First-principles data

## SrCaY2S4 (P2/m)
DFT (r2SCAN) results
electric field gradient Vzz at Sr: -1.17 ×10²¹ V/m²
Sr quadrupolar asymmetry parameter ηQ: 0.67
magnitude of the Sr quadrupole coupling constant: 8.60 MHz
highest nuclear quadrupole resonance frequency of strontium: 1.38 MHz
electric field gradient Vzz at Ca: -0.42 ×10²¹ V/m²
Ca quadrupolar asymmetry parameter ηQ: 0.52

## cubic Cs₂AgCrI₆ (Fm3̄m, cubic)
hybrid DFT (HSE06) results
largest unsigned sphere-projected magnetic moment among chromium sites: 3.30 μB

## hexagonal ScOsGe (P6̄2m, hexagonal), 189Os Mössbauer spectrum
DFT (r2SCAN) results
Os Mössbauer isomer shift with respect to the ¹⁸⁹Ir source: 0.44 mm/s

## trigonal Ca₃Au₈Bi (P3m1, trigonal)
DFT (r2SCAN) results
density of states at the Fermi level with spin-orbit coupling: 0.34 per eV per atom